ZnAg6Cl8 (space group Fm-3m) by PBEsol -> mean electron mass 0.27 m_e
SnMoS4 (space group P-6m2), +1.5% biaxial strain in the (0001) plane by LDA -> energy relative to the unstrained cell 6.501 meV/atom, mean in-plane stress, positive in tension 3.597 GPa
WSTe (space group P1) by vdW-DF-C09 (remark: doubtful: it includes the strain energy of another functional's geometry) -> energy relative to the R3m order with 40% unlike pairs -36.21 meV/atom
Pb2SnTiO6 (space group Pmm2), (001) in-plane biaxial strain of -1.6% by PBE -> volume 15 Å³/atom
SnGeSi2O8 (space group P2/m), +2.4% biaxial strain in the (001) plane, other dimensions held by MACE-MPA-0+D3(BJ) (machine-learned potential) -> energy relative to the unstrained cell 18.61 meV/atom, mean in-plane stress, positive in tension 12.63 GPa
LiYSeTe (space group P3m1) by MACE-MPA-0 (machine-learned potential) -> elastic constant C11 66.94 GPa, elastic constant C12 17.53 GPa, elastic constant C13 6.17 GPa, elastic constant C33 66.17 GPa, elastic constant C44 -8.25 GPa
Sn3Ge2SiN8 (space group Pm), (001) in-plane biaxial strain of +1% by PET-OMat-S (machine-learned potential) -> energy relative to the unstrained cell 2.034 meV/atom, mean in-plane stress, positive in tension 2.218 GPa
PtNiSi2 (space group Pmn21), -1% uniaxial strain along [100] by PBEsol -> volume 13 Å³/atom
ordered CdS0.6Se0.4 (space group R3m), (0001) in-plane biaxial strain of +2% by PBE0 -> calculated smallest direct gap 2.296 eV
α-silicon nitride, (11-20) in-plane biaxial strain of -1% by PBEsol (remark: doubtful) -> hole mass (harmonic mean over directions) 1.328 m_e
NaLiAs2Se4 (space group Cm), -2% uniaxial strain along [010] by PBEsol -> longest distance from As to its first shell of neighbours 2.745 Å, mean transverse strain 0.618 %
ordered Sn0.5Si0.5O2 (space group Cmmm) by PBEsol+U (remark: without LO-TO splitting) -> top optical phonon 827 cm-1
SnSi2Ge3 (space group Imm2), (001) in-plane biaxial strain of +2.4% by MACE-MPA-0 (machine-learned potential) (remark: without LO-TO splitting) -> top optical phonon 280 cm-1
CuCo2AlO4 (space group C2/m), (001) in-plane biaxial strain of +0.75% by PBEsol -> longest distance from Al to its first shell of neighbours 1.873 Å, strain normal to the (001) plane -0.746 %
Ni2TeO (space group P4/mmm) by PBE (remark: not the ground state) -> net moment 0.3 μB/atom
Nb4C3N (space group Pmm2) by PBE -> volume 11 Å³/atom
cubic perovskite BaMoO3 (space group Pm-3m) by PBEsol -> Poisson's ratio (Hill average) 0.291, longitudinal speed of sound in a polycrystal 6.765 km/s, transverse speed of sound in a polycrystal 3.674 km/s, elastic Debye temperature 519.8 K
ordered Nb0.5Ta0.5N (space group P-3m1) by MACE-MPA-0 (machine-learned potential) -> energy of formation -1.0 eV/atom
VGeSi (space group Fdd2) by PBEsol -> volume 13 Å³/atom
LuNi3Si7 (space group R-3c) by PBE -> volume 14 Å³/atom
AuGaO2 (space group P4mm) by LDA+U -> density of states within about 0.2 eV of the Fermi level 0.391 states/eV per atom, mean Fermi velocity 6.430 10⁵ m/s
SrAu5 (space group P6/mmm) by PBE -> density of states within about 0.2 eV of the Fermi level 0.349 states/eV per atom
Al2Te3 (aluminum telluride) (space group P-3m1), uniaxially strained by +1.2% along [11-20] by PBE+D3(BJ) -> density of states within about 0.2 eV of the Fermi level 0.336 states/eV per atom, energy relative to the unstrained cell 0.812 meV/atom, uniaxial stress, positive in tension 0.833 GPa
ThGa (space group Pnma) by r²SCAN -> energy of formation -0.6 eV/atom